DFT results

At the HSE06 on r2SCAN+rVV10 geometries level, a free-standing (101) film of 6 cation layers cut from polar orthorhombic (Pmn21) HfO2 (indexed on a 3.4 × 5.1 × 3.8 Å cell, with 2 H2O taken up on each face per 26 Å² cell, faces named by its polarization as cut) (remark: not checked against measurements; the film left that phase as it relaxed, and what it became depends on the search; sensitive to the arrangement of H; the k-mesh can miss a band edge) shows an IE (positive polar face) of 7.94 eV, an ionisation potential at the negatively polarised face of 7.86 eV, a depth of the conduction band minimum below the vacuum level of the positive polar face of 1.81 eV, an electron affinity of the negative polar surface of 1.73 eV and a calculated VBM–CBM gap (counting any surface states) of 6.13 eV.